Task: estimate the DD-PBE0 on HSE06 geometries result for the Mg_Al–Ca_Al pair in wurtzite aluminum nitride (charge +1, spin 3/2, about Cs symmetry, nucleus: N with 3 Al at 1.90 to 1.95 Å and 1 Ca at 2.23 Å, 3.76 Å from the atom with the most spin, mean of 2 alike) (remark: a state with opposed spins is lower; the ground state is unsure).
Answer: isotropic hyperfine parameter A_iso of ¹⁴N 7.33 MHz, ¹⁴N anisotropic hyperfine constant b (A∥ = a + 2b) 11.8 MHz, quadrupolar coupling constant CQ for nitrogen-14 5.24 MHz and spin density integrated over the atom's Voronoi cell 0.746 electrons